At the optB86b-vdW level, SnCN<sub>2</sub> (space group R-3m) shows a calculated band gap of 0.43 eV.